{"formula": "tetragonal SnTa3", "sg": "P4/mmm", "xc": "r²SCAN", "nearest neighbours (Ta–Sn) [Å]": 2.91, "nearest neighbours (Ta–Ta) [Å]": 2.91}
{"formula": "rhombohedral AlInY4Zn2", "sg": "R-3m", "xc": "r²SCAN", "nearest neighbours (Y–Zn) [Å]": 3.06, "nearest neighbours (Y–Al) [Å]": 3.08, "nearest neighbours (Y–In) [Å]": 3.16}
{"formula": "TlHSeO4", "sg": "P21/m", "xc": "r²SCAN", "nearest neighbours (H–O) [Å]": 1.21, "nearest neighbours (Se–O) [Å]": 1.61, "nearest neighbours (Tl–O) [Å]": 2.78}
{"formula": "orthorhombic MnO8SbTi2", "sg": "Cmmm", "xc": "r²SCAN+U", "nearest neighbours (Ti–O) [Å]": 1.88, "nearest neighbours (Mn–O) [Å]": 1.95, "nearest neighbours (Sb–O) [Å]": 1.97}
{"formula": "KGeBrF2", "sg": "P21/m", "xc": "r²SCAN+rVV10", "nearest neighbours (Ge–F) [Å]": 1.83, "nearest neighbours (Ge–Br) [Å]": 2.59, "nearest neighbours (K–F) [Å]": 2.66}
{"formula": "trigonal Br6CsNiSc", "sg": "P312", "xc": "r²SCAN+U+rVV10", "nearest neighbours (Ni–Br) [Å]": 2.57, "nearest neighbours (Sc–Br) [Å]": 2.64, "nearest neighbours (Cs–Br) [Å]": 3.56}
{"formula": "CeEuCoH6", "sg": "F-43m", "xc": "r²SCAN", "nearest neighbours (Co–H) [Å]": 1.69, "nearest neighbours (Ce–H) [Å]": 2.56, "nearest neighbours (Eu–H) [Å]": 2.56}
{"formula": "tetragonal AuGa2PdSr", "sg": "P4/nmm", "xc": "r²SCAN", "nearest neighbours (Pd–Ga) [Å]": 2.50, "nearest neighbours (Au–Ga) [Å]": 2.64, "nearest neighbours (Sr–Ga) [Å]": 3.40}
{"formula": "Ca2Ir3InGa4", "sg": "P-4m2", "xc": "r²SCAN", "nearest neighbours (Ir–Ga) [Å]": 2.46, "nearest neighbours (In–Ga) [Å]": 2.65, "nearest neighbours (Ca–Ir) [Å]": 3.15}
{"formula": "La2Ni3ZnSb4", "sg": "P-4m2", "xc": "r²SCAN", "nearest neighbours (Ni–Sb) [Å]": 2.51, "nearest neighbours (Zn–Sb) [Å]": 2.66, "nearest neighbours (La–Ni) [Å]": 3.38}
{"formula": "tetragonal DyNi2P2", "sg": "I4/mmm", "xc": "r²SCAN", "nearest neighbours (Ni–P) [Å]": 2.26, "nearest neighbours (Dy–P) [Å]": 2.96}
{"formula": "orthorhombic GaMoO8Sr4", "sg": "Cmmm", "xc": "r²SCAN+U", "nearest neighbours (Mo–O) [Å]": 1.93, "nearest neighbours (Ga–O) [Å]": 1.97, "nearest neighbours (Sr–O) [Å]": 2.45}
{"formula": "half-Heusler titanium nickel stannide", "sg": "F-43m", "xc": "r²SCAN", "nearest neighbours (Ni–Sn) [Å]": 2.56, "nearest neighbours (Ti–Ni) [Å]": 2.56}
{"formula": "Cs2AgAcI6", "sg": "P-3m1", "xc": "r²SCAN+rVV10", "nearest neighbours (Ag–I) [Å]": 3.08, "nearest neighbours (Ac–I) [Å]": 3.22, "nearest neighbours (Cs–I) [Å]": 4.16}
{"formula": "La2NiRh3Sn4", "sg": "P-4m2", "xc": "r²SCAN", "nearest neighbours (Rh–Sn) [Å]": 2.59, "nearest neighbours (Ni–Sn) [Å]": 2.60, "nearest neighbours (La–Ni) [Å]": 3.39}
{"formula": "tetragonal AuBa2Pd", "sg": "P4/mmm", "xc": "r²SCAN", "nearest neighbours (Ba–Au) [Å]": 3.40, "nearest neighbours (Ba–Pd) [Å]": 3.40}
{"formula": "VSbF10", "sg": "P-1", "xc": "r²SCAN+rVV10", "nearest neighbours (V–F) [Å]": 1.68, "nearest neighbours (Sb–F) [Å]": 1.86}
{"formula": "C15 ytterbium dialuminide", "xc": "r²SCAN", "nearest neighbours (Al–Al) [Å]": 2.77, "nearest neighbours (Yb–Al) [Å]": 3.24}
{"formula": "orthorhombic AlF6TlV", "sg": "Imma", "xc": "r²SCAN+U", "nearest neighbours (Al–F) [Å]": 1.79, "nearest neighbours (V–F) [Å]": 2.07, "nearest neighbours (Tl–F) [Å]": 2.68}
{"formula": "monoclinic Np3O12Rb2Zn", "sg": "C2/m", "xc": "r²SCAN", "nearest neighbours (Np–O) [Å]": 1.86, "nearest neighbours (Zn–O) [Å]": 2.03, "nearest neighbours (Rb–O) [Å]": 3.20}
{"formula": "hexagonal Hf3O", "sg": "P6322", "xc": "r²SCAN", "nearest neighbours (Hf–O) [Å]": 2.25}
{"formula": "tetragonal GeIr2LaSi", "sg": "I4mm", "xc": "r²SCAN", "nearest neighbours (Ir–Si) [Å]": 2.39, "nearest neighbours (Ir–Ge) [Å]": 2.50, "nearest neighbours (La–Ge) [Å]": 3.22}
{"formula": "rhombohedral As2HfSr", "sg": "R3m", "xc": "r²SCAN+rVV10", "nearest neighbours (Hf–As) [Å]": 2.73, "nearest neighbours (Sr–As) [Å]": 3.07}
{"formula": "trigonal CsGaO8S2", "sg": "P-3", "xc": "r²SCAN", "nearest neighbours (S–O) [Å]": 1.45, "nearest neighbours (Ga–O) [Å]": 1.96, "nearest neighbours (Cs–O) [Å]": 3.09}
{"formula": "hexagonal B8Ru6Ta7", "sg": "P6/m", "xc": "r²SCAN", "nearest neighbours (B–B) [Å]": 1.85, "nearest neighbours (Ru–B) [Å]": 2.23, "nearest neighbours (Ta–B) [Å]": 2.36}
{"formula": "monoclinic Ba2Pd3Sr2", "sg": "C2/m", "xc": "r²SCAN", "nearest neighbours (Pd–Pd) [Å]": 3.00, "nearest neighbours (Sr–Pd) [Å]": 3.02, "nearest neighbours (Ba–Pd) [Å]": 3.27}
{"formula": "Ba4CaTi5O15", "sg": "P4/mmm", "xc": "r²SCAN", "nearest neighbours (Ti–O) [Å]": 1.88, "nearest neighbours (Ca–O) [Å]": 2.70, "nearest neighbours (Ba–O) [Å]": 2.81}
{"formula": "tetragonal Au6Sc2Zn", "sg": "P42/mnm", "xc": "r²SCAN", "nearest neighbours (Au–Zn) [Å]": 2.70, "nearest neighbours (Sc–Au) [Å]": 2.83}
{"formula": "cubic Co4Ga4Sr3", "sg": "I-43m", "xc": "r²SCAN", "nearest neighbours (Co–Ga) [Å]": 2.44, "nearest neighbours (Sr–Ga) [Å]": 3.13}
{"formula": "PbZnIn2Br6", "sg": "R-3", "xc": "r²SCAN+rVV10", "nearest neighbours (Zn–Br) [Å]": 2.60, "nearest neighbours (Pb–Br) [Å]": 2.99, "nearest neighbours (In–Br) [Å]": 3.32}
{"formula": "tetragonal Pt3Ru", "sg": "P4/nmm", "xc": "r²SCAN", "nearest neighbours (Ru–Ru) [Å]": 2.60, "nearest neighbours (Pt–Pt) [Å]": 2.74}
{"formula": "tetragonal Cu2P2Sr", "sg": "P4/nmm", "xc": "r²SCAN", "nearest neighbours (Cu–P) [Å]": 2.39, "nearest neighbours (Sr–P) [Å]": 3.16}